r²SCAN predicts that wolframite-type TaScO4 has a computed least direct gap of 4.66 eV.

HSE predicts that ordered ZnTe0.5S0.5 [I-42d] has a computed least direct gap of 2.42 eV, a density of 5.00 g/cm³ and an energy above competing phases of 39 meV/atom.

HSE gives Ga6MgSiO12 [R-3] a computed least direct gap of 5.00 eV.

HSE gives MnGe2O6 [P42/mnm] a computed least direct gap of 3.20 eV and a computed band gap with spin-orbit coupling of 3.00 eV.

r²SCAN gives YIn5N6 [P3m1] a computed least direct gap of 0.18 eV.

HSE gives CoNa9Ge6O18 [R3c] a computed least direct gap of 4.61 eV and a computed band gap with spin-orbit coupling of 4.60 eV.

Measurements on BeP2 (phase not stated) find a density of 2.49 g/cm³. HSE gives BeP2 [P21/c] a computed least direct gap of 1.77 eV, a density of 2.43 g/cm³ and an energy above competing phases of -227 meV/atom.

HSE predicts that NO2F [Aea2] has a computed least direct gap of 6.87 eV.

HSE predicts that AgCsSiTe3 [P2221] has a computed least direct gap of 1.85 eV.

HSE predicts that CuBiTeSe [R3m] has a computed least direct gap of 0.81 eV, a density of 7.15 g/cm³ and an energy above competing phases of 18 meV/atom.

In the lab, Bi12SiO20 (I23) shows a band gap of 3.25 eV (sillenite, single crystal) and a density of 9.2 g/cm³ (sillenite). r2SCANh predicts that sillenite Bi12SiO20 has a computed least direct gap of 3.94 eV, a computed band gap with spin-orbit coupling of 3.26 eV, a density of 9.14 g/cm³ and an energy above competing phases of -11 meV/atom.

HSE06+D3 gives As10S12O12 [R-3m] a computed least direct gap of 2.93 eV, a density of 3.18 g/cm³ and an energy above competing phases of 141 meV/atom.